La₃Ir₇Pt₂ in C2/m, point defect Ce_La (16-fold site), 1 out of 9 | PET-OMat-S (machine-learned potential) | substitution energy E_sub -0.36 eV
rhombohedral double perovskite Ba₂BiTaO₆, point defect Na_Bi, 1 out of 4 | PBEsol (remark: doubtful) | substitution energy E_sub 0.58 eV
B2 rhodium aluminide in Pm-3m, point defect Sb_Al, 1 out of 16 | HSE06 | substitution energy E_sub 3.42 eV
Ti2RhPtCu2Al2 in P-4m2, Ag substituting for Pt, 1 in 4 | r2SCAN | substitution energy E_sub 2.44 eV
Ti₆PdAu in Pm-3, point defect Li_Pd, 1 out of 4 | TM (remark: doubtful: it includes the strain energy of another functional's geometry) | substitution energy E_sub 2.66 eV
ordered In₀.₇₅Al₀.₂₅As₀.₅Sb₀.₅ in P3m1, point defect Ge_Sb (site 2 of 2), 1 out of 8 | AM05 (remark: doubtful: it includes the strain energy of another functional's geometry) | substitution energy E_sub 0.42 eV
stannite-type Cu₂CdSnTe₄, point defect Mo_Cd, 1 out of 4 | N12 (remark: doubtful: it includes the strain energy of another functional's geometry) | substitution energy E_sub 2.50 eV
AgNO3 in P21212, Na substituting for Ag, 1 in 8 | HSE06 (remark: doubtful: it includes the strain energy of another functional's geometry) | substitution energy E_sub -3.32 eV